[r2SCAN] tetragonal Hf₂TiAgN (P4/mmm, #123): 2p orbital population per N atom (occupied states) = 4.1, centre of gravity of the occupied N 2p states with respect to the Fermi energy = -5.50 eV
[r²SCAN+rVV10] monoclinic CaLaAgTe₃ (P2₁/m, #11): 4d orbital population per Ag atom (occupied states) = 9.9, mean energy of the filled silver 4d states measured from the valence band edge = -4.18 eV, 5d orbital population per La atom (occupied states) = 1.9, 4f orbital population per La atom (occupied states) = 0.2, mean energy of the filled lanthanum 4f states measured from the valence band edge = -1.29 eV, 5s orbital population per Te atom (occupied states) = 1.8